Simulation summary

crystal	space group	system	functional	remark	result
tetragonal AgIn₃P₂Te₂	P4̄m2, No. 115	-	r2SCAN+rVV10	-	In–P nearest-neighbor distance 2.57 Å; Ag–Te nearest-neighbor distance 2.75 Å
Ba3YIrO6	R-3c	-	DFT-HSE06	-	optical permittivity ε_opt 4.39; refractive index (RI) 2.10; birefringence magnitude 0.127; optical reflectivity at photon energies below E_g 0.125; clamped-ion polarisability 22.5 Å³ per formula unit
triclinic BiVO(PO₄)	P1̄, No. 2	-	r2SCAN+U	-	mean onsite force constant of the bismuth atoms 216 N/m; mean onsite force constant of the vanadium atoms 220 N/m; mean onsite force constant of the phosphorus atoms 962 N/m; mean onsite force constant of the oxygen atoms 294 N/m
rhombohedral In₆MoO₁₂	R3̄, No. 148	holes	HSE06 + SOC	The holes are so heavy that they may hop rather than move in bands, which the calculation assumes	300 K Seebeck coefficient when doped to 1e+18 carriers per cubic centimeter 782 μV/K; 300 K Seebeck coefficient when doped to 1e+19 carriers per cubic centimeter 584 μV/K; 300 K Seebeck coefficient when doped to 1e+20 carriers per cubic centimeter 386 μV/K; 300 K Seebeck coefficient when doped to 1e+21 carriers per cubic centimeter 194 μV/K
C10H18N2O6Zn2	P21/c	-	r2SCAN+rVV10	-	F_vib including zero-point energy at 50 K 216 meV/atom; F_vib including zero-point energy at 100 K 216 meV/atom; F_vib including zero-point energy at 200 K 211 meV/atom; F_vib including zero-point energy at 298 K 203 meV/atom; F_vib including zero-point energy at 600 K 161 meV/atom; F_vib including zero-point energy at 1000 K 69 meV/atom
monoclinic AgZnGaTe₃	Cm, No. 8	electrons	HSE06 + SOC	-	(S²σ/τ)_max at T = 300 K subject to abs(S) ≥ 100 μV/K 4.6 ×10¹⁰ W/(m K² s); (S²σ/τ)_max at T = 600 K subject to abs(S) ≥ 100 μV/K 19 ×10¹⁰ W/(m K² s)
BaZn2Si2O7	Cmcm	holes	r2SCAN + SOC	-	300 K Seebeck coefficient when doped to 1e+18 carriers per cubic centimeter 643 μV/K; 300 K Seebeck coefficient when doped to 1e+19 carriers per cubic centimeter 445 μV/K; 300 K Seebeck coefficient when doped to 1e+20 carriers per cubic centimeter 250 μV/K; 300 K Seebeck coefficient when doped to 1e+21 carriers per cubic centimeter 80 μV/K
trigonal V₂C (divanadium carbide)	P3̄m1, No. 164	at 300 kelvin	DFT-r2SCAN	-	frequency at 50% cumulative lattice thermal conductivity 198 cm-1; frequency at 90% cumulative lattice thermal conductivity 264 cm-1